## TiRu3C2N2 (space group I4/mmm)
r2SCAN+SOC results
remark: doubtful: it includes the strain energy of another functional's geometry
enthalpy of formation: 0.18 eV/atom

## Co$_{2}$Ge$_{2}$Si (space group P$\bar{3}$m1, #164), using the Co$_{2}$GaGe$_{2}$ cell parameters
PBEsol results
remark: without LO-TO splitting
highest-frequency Γ mode without LO–TO splitting: 304 cm^-1

## Cu$_{4}$InLa (space group F$\bar{4}$3m, #216)
SevenNet-0 (machine-learned potential) results
frequency of the lowest Γ-point optical mode (negative values denote imaginary frequencies): 88.08 cm^-1

## Mo$_{3}$TaTi$_{2}$ (space group Cmmm, #65), +1% uniaxial strain parallel to [100]
r2SCAN results
DOS near E$_{F}$ (about ±0.2 eV): 1.440 states/eV per atom
E(ε) − E(0): 0.332 meV atom⁻¹
uniaxial stress (tension positive): 0.651 GPa